Simulation summary

Compound; Case; Functional; Remark; Result
clean NiSi(010) slab (Miller indices referred to the Pnma cell with b shortest); I atom (bonded to Si of the surface) of intact adsorbed SiH2I2, coverage = 0.89/nm2; PBEsol ΔSCF on r2SCAN+rVV10 geometries; "its lab check passed, but had no case like this; the thin slab distorts; the surface is metastable, as it has a lower form; partly dissociated, with a bond stretched by over 18%; at best metastable, as a reacted form is lower"; EB(I 3d5/2) (EF = 0, calibrated to one experimental line) 619.67 eV
bare monoclinic-phase ZrO2 (-111) substrate; "I atom (in H2ISi; bonded to Si, and to Zr of the surface) of reacted SiH2I2 (split into H2ISi (on O and Zr) and I (on Zr)), coverage = 0.75/nm2"; HSE06 ΔSCF on r2SCAN+rVV10 geometries; "its lab check passed, but had no case like this; other products may be lower"; I 3d5/2 core-electron binding energy (CEBE) from the adsorbate-free substrate's vacuum level on a scale anchored to one measured line 625.54 eV
clean α-Al2O3(0001); I atom (bonded to Al of the surface) of reacted TiI4 (split into I3Ti (on Al and O) and I (on Al)), coverage = 0.73/nm2; r2SCAN ΔSCF on r2SCAN+rVV10 geometries; "its lab check passed, but had no case like this; other products may be lower"; I 3d5/2 core-electron binding energy (CEBE) from the adsorbate-free substrate's vacuum level on a scale anchored to one measured line 623.57 eV
gaseous tin tetraiodide (SnI4); "I atom (bonded to Sn; one of 4 alike), isolated molecular species"; HSE06 ΔSCF on r2SCAN+rVV10 geometries; -; "vacuum-referenced I 3d5/2 core-level binding energy calibrated against one experimental peak 626.38 eV; ΔBE(I 3d5/2) vs. I bonded to H in HI(g) -1.18 eV"
hydroxylated monoclinic HfO2(-111) surface (2.3 terminal OH/nm², 2.3 bridging OH/nm²); "I atom (bonded to Hf of the surface; accepting an H bond from O) of reacted HI (split into I (on Hf) and H (on O)), coverage = 0.76/nm2"; r2SCAN ΔSCF on r2SCAN+rVV10 geometries; "its lab check passed, but had no case like this; other products may be lower"; I 3d5/2 core-electron binding energy (CEBE) from the adsorbate-free substrate's vacuum level on a scale anchored to one measured line 623.63 eV
clean Si(100)-p(2×2) with buckled dimers; I atom (bonded to Si, and to Si of the surface) of intact adsorbed SiI4, coverage = 0.85/nm2; PBEsol ΔSCF on r2SCAN+rVV10 geometries; "its lab check passed, but had no case like this; at best metastable, as a reacted form is lower"; I 3d5/2 core-electron binding energy (CEBE) from the adsorbate-free substrate's vacuum level on a scale anchored to one measured line 625.52 eV
adsorbate-free Ir(111); "I atom (bonded to Si, and to Ir of the surface; one of 2 alike) of intact adsorbed SiH2I2, coverage = 0.98/nm2"; RPBE ΔSCF on r2SCAN+rVV10 geometries; "its lab check passed, but had no case like this; at best metastable, as a reacted form is lower"; EB(I 3d5/2) (EF = 0, calibrated to one experimental line) 620.49 eV
bare non-crystalline InGaZnO4; I atom (bonded to Si, and to In of the surface) of intact adsorbed SiH2I2, coverage = 0.86/nm2; PBEsol ΔSCF on r2SCAN+rVV10 geometries; "its lab check passed, but had no case like this; one small patch, and a learned potential made the glass; at best metastable, as a reacted form is lower"; I 3d5/2 core-electron binding energy (CEBE) from the adsorbate-free substrate's vacuum level on a scale anchored to one measured line 626.20 eV